Simulation summary

r2SCAN gives a B atom occupying a Ga lattice site complexed with a Li atom occupying a Ga lattice site in wurtzite GaN (charge -1, C1 symmetry, local vibrational mode: the highest of 9) (remark: may lie within the host's longitudinal optical band) an isotope shift of the harmonic wavenumber (¹⁰B in place of ¹¹B at the defect's B) of 19.2 cm-1.
r2SCAN gives a Ga atom (with a share of the trapped electrons; neighbours O at 1.83, 1.94 and 1.98 Å; nearest metal In at 2.70 Å; 3.02 Å from the defect) at an O vacancy holding one H (charge -1; as H on metal; the missing O was bonded to 2 In, 1 Ga and 1 Zn; nearest metals In at 2.0 Å, In at 2.2 Å, Zn at 2.5 Å, Ga at 3.0 Å and Zn at 3.1 Å) in amorphous multicomponent oxide with In, Ga and Zn cations in a mole ratio of 2:1:3 (remark: a learned potential made the glass; metals trap two of the electrons, and in HSE06 such forms are almost never as stable as charge +1) a gain of s electrons in the atom's sphere (relative to the same atom without the defect) of 0.11.
a mean-field microkinetic model on RPBE//rev-vdW-DF2 (worse than guessing on published processes) predicts that thermal ALD of Ir on Ir(100) using Ir(CH$_{2}$CHCH$_{2}$)(CO)$_{3}$ and H$_{2}$ (doses: 10 Pa for 2 s then 100 Pa for 10 s, with 5 s purges) (remark: this model missed its lab check; the precursor already loosens a ligand as it lands; the model has no sink for the precursor's carbon, so any that stays limits growth; no sign that the precursor is stable; the window has gaps) has a highest temperature of the ALD window (scanned from 50 to 400 °C) of 225 °C.
r2SCAN+rVV10 gives the band of the W-F stretch of F bonded to W (one mode per cell) at the reacting site before the step WF5* → WF4* + F* (earlier: WF6 dissociates at its bond to F) on bare (0001)-oriented Ru (in-plane cell area of 1.0 nm²) a mean length of the stretching bonds of 1.850 Å and a Cartesian force constant between the bond's two atoms (along the bond) of 27.4 eV/Å².
PBEsol on r2SCAN geometries gives Au diffusion via vacancies in NbN (space group #187) (occupying the Nb lattice site, associated with a missing Nb atom) (remark: not checked against measurements; activation energies built on it missed their lab check) a migration barrier (within the (001) plane) of 2.53 eV, a upper bound on the migration barrier (in all three dimensions) of 3.54 eV and a top of the highest hop in which the guest moves (above the lowest guest-vacancy pair) of 1.81 eV.
PBE0-D3(BJ) on r2SCAN+rVV10 geometries predicts that the reaction Si-C + CH3OH → Si-OCH3 + H-C of one molecule with one Si-C bond in SiBCN (amorphous, 8 at% H, model formula Si$_{28}$B$_{24}$N$_{54}$C$_{8}$H$_{10}$) (site selected as typical, Si–C distance 1.9 Å, first shell of 2 N and 2 C for the attacked Si, 2 B and 2 Si for the leaving C, Si–C–neighbor angles 95°, 115°, 130°) (remark: barely checked against measurements; the glass is a bond-switching model; other bonds change too; this glass's gap and easiest reactions may be those of defects; probably about 0.2 eV too low, to judge by coupled cluster on molecules; includes the molecule's move from another atom, where it may react more easily; the attacked bond doesn't fully break) has an activation barrier (from the molecule's lowest state beside the bond) of 2.46 eV.
PBEsol predicts that ZrO$_{2}$:(Y,H) in the polar Pca2₁ phase, 3.12% cation-site Y and 1.56% anion-site H (0 GPa, Zr$_{31}$YO$_{63}$H quasirandom supercell, single configuration, single domain, 1-axis on the long axis, 3-axis on the polarization vector as defined from cubic fluorite) (remark: not checked against measurements) has an elastic constant C11 of 359 GPa, an elastic constant C22 of 371 GPa, an elastic constant C33 of 360 GPa, an elastic constant C23 of 125 GPa, an elastic constant C13 of 112 GPa and an elastic constant C12 of 144 GPa.
ωB97M-V//ωB97X-D3(BJ) gives the gas-phase ligand exchange Rh(Me-amd)(CO)2 + SiH2Cl2 → RhCl(CO)2 + SiH2ClN(C(CH3)(NCH3))(CH3) (Me-amd: N,N'-dimethylacetamidinate) (remark: not checked against measurements; the saddle lies below the separated products; a lower saddle may exist) an activation enthalpy at 298 K (from separated reactants, singlet path) of 16.5 kJ/mol.
PBE0-D3(BJ) on r2SCAN+rVV10 geometries gives the reaction Si-CH3 + H2S → Si-SH + CH4 of one molecule with one Si-CH3 bond in organosilicate glass (SiCOH) with one methyl group to each Si (modelled as Si22C22O33H66) (at one 1.84 Å bond picked as typical, with the attacked Si bonded to O at 1.63, O at 1.63, O at 1.63 and C at 1.84 Å, and the leaving C to 3 H and 1 Si at angles of 111°, 111° and 111° to the bond) (remark: the glass is a bond-switching model) a calculated gap of the cell at Γ (before the molecule comes) of 7.65 eV, a calculated gap of the cell at Γ (with the molecule beside it, before it reacts) of 6.74 eV, a calculated gap of the cell at Γ (at the transition state) of 5.89 eV and a calculated gap of the cell at Γ (in the product) of 6.76 eV.
HISS predicts that a S atom occupying an O lattice site complexed with interstitial H in monoclinic HfO$_{2}$ (on O bonded to 3 Hf at 2.08 Å on average, magnetization 1 μB per cell at charge 0 and 0 μB per cell at charge -1) (remark: one charge is never the lowest (negative U)) has a mass-weighted displacement ΔQ between the charge states (0/-1) of 4.34 amu^½ Å and a largest displacement of an atom between the charge states (0/-1) of 0.57 Å.
PBEsol predicts that the band of the bend of CH bonded to two C and Hf (the 7th highest in wavenumber of 7 such; 2 modes per cell) at the reacting site after the step O-H* + Hf(MeCp)2Me(OMe) → O-Hf(MeCp)Me(OMe)* + MeCpH on hydroxylated (101) face of α-cristobalite SiO$_{2}$ with 4.9 OH nm⁻² present as single silanols (in-plane cell area of 1.6 nm²) (remark: not checked against measurements; the product may have lower forms; rough, from few k-points) has an infrared intensity (per cell, summed over both in-plane directions) of 59 km/mol.
HSE06 on r2SCAN+rVV10 geometries gives w-ZnO:Cd with Cd at 25% of cation sites ((0001)-oriented film at -3% biaxial strain, single Zn$_{36}$Cd$_{12}$O$_{48}$ special quasirandom structure, lowest unconstrained polarization-switching path found for 48 formula units) a calculated band gap (at the transition state) of 1.92 eV.
optB86b-vdW on r2SCAN geometries gives Y migration by the vacancy mechanism in RuTi (space group Pm-3m) (starting from Y on Ru's site and a vacancy of Ru, whose lowest pair has Y moved to Ti's site, rich limits set by the pure elements or spontaneous vacancies, ignoring other compounds) (remark: the same calculation in r2SCAN missed its lab check; a structure wasn't relaxed in its final electronic state; may not be converged with the cell's size; an upper bound; diffusion in real samples may be far faster) an activation energy of diffusion with equilibrium vacancies (Ru-rich) of 5.95 eV and an activation energy of diffusion with equilibrium vacancies (Ti-rich) of 4.42 eV.
PBEsol on r2SCAN geometries gives Ca interstitial in a-Zr$_{2}$Al$_{2}$O$_{7}$ (defect charge +2, ensemble average over cells) (remark: not checked against measurements; a learned potential made the glass; a lower path may be missing) a barrier to migrate 10 Å from its lowest site of 4.08 eV.
HSE06 ΔSCF gives a Si atom (bonded to 1 Cl at 2.08 Å, 2 Ge at 2.34 Å and 1 Si at 2.46 Å; bonded to the added Cl; 0.8 Å into the Si0.75Ge0.25 from the Si0.75Ge0.25/SiO2 interface at the channel's lower face) at a Si dangling bond (backed by two Ge and one Si) with added Cl (charge 0; 0.1 Å into the Si0.75Ge0.25 from the Si0.75Ge0.25/SiO2 interface at the channel's lower face) in a stack of HfO$_{2}$/SiO$_{2}$ on Si$_{0.75}$Ge$_{0.25}$(001) pseudomorphically strained to Si (remark: atoms' shifts narrowly missed their lab check; one small model of the interface; the alloy is an ordered stand-in; the frozen core made Si's shifts 12% too large in test molecules) a core-level Si 2p binding-energy shift (relative to the mean line inside the Si0.75Ge0.25 without the defect) of 0.76 eV.
r2SCAN predicts that a Zn atom (bonded to 4 O; 3.24 Å from the defect) at an O vacancy (charge +2; the missing O was bonded to 1 Ga and 2 Zn; nearest metals Ga at 2.4 Å, Zn at 2.7 Å, Zn at 2.7 Å, Zn at 2.7 Å and Zn at 2.8 Å) in amorphous Ga-Zn oxide (Ga:Zn = 1:5) (remark: such values missed their lab check; a learned potential made the glass) has a quadrupole coupling C_Q of ⁶⁷Zn of -9.6 MHz and a field-gradient asymmetry η of 0.67.
HSE06 (relaxed in HSE06) + transition-state theory with r2SCAN prefactors gives H interstitial in amorphous In-Ge-O (In:Ge = 5:1) (remark: a learned potential made the glass; the activation energy is too high, to judge by measurements on In-Ga-Zn oxides) a standard deviation over samples of the activation energy of the defect's diffusivity (charge +1, 100 to 400 °C) of 0.20 eV.
r2SCAN ΔSCF gives Pt on Ga's site in zinc-blende GaP (space group F-43m) (charge -3, atom: P with 1 Pt at 2.30 Å and 3 Ga at 2.30 to 2.31 Å, 2.3 Å from the defect) (remark: such values missed their lab check, which had only other elements; one k-point can split like atoms by about 0.3 eV) a core-level P 2p binding-energy shift (relative to the perfect crystal) of -1.17 eV, an initial-state part of the P 2p shift (relative to the perfect crystal) of -1.16 eV and a final-state (screening) part of the P 2p shift (relative to the perfect crystal) of -0.01 eV.
r2SCAN gives Hf on Y's site next to Zr on Y's site in cubic Y2O3 (space group Ia-3) (charge 0, on the Y site with 6 O at 2.25 to 2.33 Å) (remark: such values missed their lab check) an initial-state O 1s binding-energy shift from the perfect crystal (one atom 3.9 Å from the defect's centre) of 0.37 eV, an initial-state O 1s binding-energy shift from the perfect crystal (one atom 4.2 Å from the defect's centre) of 0.16 eV and an initial-state O 1s binding-energy shift from the perfect crystal (one atom 4.3 Å from the defect's centre) of 0.25 eV.
HSE06 on r2SCAN geometries predicts that a Zn atom (bonded to 3 O and 1 H; to 4 O without the defect; 1.67 Å from the defect) at an O vacancy with one H 2.3 Å away (charge -1; as H on metal; the missing O was bonded to 1 In and 4 Zn; the metals nearest to the vacant site are Zn at 1.5 Å, Zn at 1.7 Å, Zn at 2.0 Å, Zn at 2.4 Å and In at 2.4 Å) in amorphous In-Zn oxide (In:Zn = 1:5) (remark: such values missed their lab check; a learned potential made the glass; it may ionize in a larger cell; metals trap two of the electrons, and in HSE06 such forms are almost never as stable as charge +1) has a quadrupole coupling C_Q of ⁶⁷Zn of 20.4 MHz.
HSE06 gives an Au atom occupying a Ge lattice site in rutile GeO$_{2}$ (spin magnetic moments of 0 and 1 μB in charge states +1 and 0, respectively, metastable in charge state 0) (remark: such values missed their lab check) an emission width at 0 K (hole capture at charge 0) of 0.63 eV.
r2SCAN predicts that W_Ti-doped TiO$_{2}$ anatase (I41/amd) at 6.25% Ti-site occupancy (1.8×10^21 cm^-3) (periodic dopants in the neutral charge state, lattice vectors of the r2SCAN-relaxed undoped host, spin-orbit effects omitted) (remark: not checked against measurements; the band is ill-defined at some k-points; the Fermi level is uncertain) has a Fermi level above the conduction band edge of 0.738 eV.
r2SCAN gives a P atom occupying a Si lattice site complexed with a Si-on-Hf antisite defect in zircon-type HfSiO$_{4}$ (charge state +1) (remark: such values missed their lab check) an initial-state O 1s binding-energy shift from the perfect crystal (one atom 3.4 Å from the defect's centre, the lower in value of 2 sorts there) of 0.87 eV and an initial-state O 1s binding-energy shift from the perfect crystal (one atom 3.4 Å from the defect's centre, the higher in value of 2 sorts there) of 1.21 eV.
r2SCAN with half a core hole predicts that an O atom (of a hydroxyl; neighbours In at 2.06 Å (which has 5 O), In at 2.10 Å (6 O); H at 0.988 Å; 0.99 Å from the defect) at interstitial H (charge +1; as a hydroxyl; nearest metals In at 2.6 Å, In at 2.6 Å, Ga at 2.8 Å, Zn at 3.1 Å and In at 3.1 Å) in reduced-density amorphous InGaZnO$_{4}$ (ρ = 5.53 g cm⁻³) (1 eV line broadening, absolute energy scale set by the measured peak of ZnO) (remark: not checked against measurements; a learned potential made the glass; includes a lasting rearrangement of the glass) has a peak cross-section of the O K-edge absorption (1st of 3 peaks) of 0.73 Mb, a peak cross-section of the O K-edge absorption (2nd of 3 peaks) of 1.46 Mb and a peak cross-section of the O K-edge absorption (3rd of 3 peaks) of 0.48 Mb.